Simulation summary

rhombohedral TaVCrC₂ (R3m) by r²SCAN => average DOS within approximately ±0.2 eV of the Fermi level 0.692 states/eV per atom, modulus of rigidity (Hill average) 131.9 GPa, Hill-averaged Young's modulus 340.3 GPa, elastic stiffness constant C11 478.3 GPa, elastic stiffness constant C12 132.7 GPa, elastic stiffness constant C13 190.3 GPa
tetragonal ZrIrPtZn(100) surface (I4̄m2), 6.1 Å thick film by BLYP => average DOS within approximately ±0.2 eV of the Fermi level 0.854 states/eV per atom
HfTiCu, (110) film, about 11 Å thick by HSE => average DOS within approximately ±0.2 eV of the Fermi level 0.761 states/eV per atom
MgLa₃Al, thin film exposing the (001) face, film thickness ca. 11 Å, Miller indices {110} in the underlying tetragonal lattice, Lu substitution at the outermost La positions by HSEsol => average DOS within approximately ±0.2 eV of the Fermi level 0.732 states/eV per atom